Computed values

Q: What does r2SCAN give for LiAgGe<sub>2</sub>Cl<sub>6</sub> (#205)?
A: The shear modulus G is 8 GPa and the E-modulus is 20 GPa.

Q: What does r2SCAN give for Nd<sub>2</sub>Co<sub>3</sub>Al<sub>9</sub> (#63)?
A: The ΔH<sub>f</sub> is -0.49 eV atom⁻¹.

Task: estimate the PBEsol result for CaHfZrN3 (P3m1).
Answer: ΔH<sub>f</sub> -1.78 eV atom⁻¹

Task: estimate the Boltzmann equation in r²SCAN result for ZrCuSiAs-type LaZnAsO (P4/nmm) (temperature: 300).
Answer: average lattice thermal conductivity at room temperature from the Boltzmann transport equation with r2SCAN 5.95 W/mK, lowest directional κ<sub>L</sub> at room temperature (r2SCAN) 3.06 W/mK, κ<sub>L</sub>,max/κ<sub>L</sub>,min (r2SCAN, 300 K) 2.4, mode-averaged phonon linewidth normalized by frequency at room temperature with the r2SCAN meta-GGA 2.0 % and ratio of coherence conductivity κ<sub>c</sub> to total lattice thermal conductivity κ<sub>L</sub> at room temperature (BTE with the r2SCAN functional) 2.38 %